Crystal & Space group & Case & Theory & Result \\
\hline
AsFCl2 & Cm, no. 8 & under 1.5 GPa pressure & rVV10 & d$_{max}$ from Cl to its first coordination shell 2.259 Å; volumetric strain -9.115 % \\
ThSe$_2$Cl$_2$ & C2/m & +1.5% (001) biaxial strain & r2SCAN+D3(BJ) & d$_{max}$ from Cl to its first coordination shell 2.838 Å; perpendicular strain ε$_⊥$ along the (001) normal -1.132 % \\
chlorine & Cmce & - & HSE06+D3 & d$_{max}$ from Cl to its first coordination shell 1.971 Å \\
SnPbCl$_4$ & P-1 & - & r²SCAN & d$_{max}$ from Cl to its first coordination shell 3.408 Å \\
CsVOBrCl$_3$ & P1 & +2% (100) biaxial strain & r²SCAN & d$_{max}$ from Cl to its first coordination shell 2.295 Å; perpendicular strain ε$_⊥$ along the (100) normal -2.098 % \\
Sr$_4$As$_2$ClBr & P2/m & -1% (100) biaxial strain & r²SCAN & d$_{max}$ from Cl to its first coordination shell 3.306 Å; perpendicular strain ε$_⊥$ along the (100) normal 0.853 % \\